Calculated properties

With DFT (r2SCAN), we obtain for Li3CaCoN3 (R-3) a magnetisation μ_0M of 0.54 T and a Fermi-level spin polarization of 100 %.
With hybrid DFT (HSE06), we obtain for C16H16N2O3S (P-1, no. 2) a computed bandgap of 3.3 eV.